Computed values

r²SCAN predicts that a (010)-oriented Mo1 Pt5 surface in Cmmm (11.8 Å film) has a calculated band gap of 0.00 eV.

TM gives Ag1 Au1 Hf1 in P4/nmm a calculated band gap of 0.00 eV.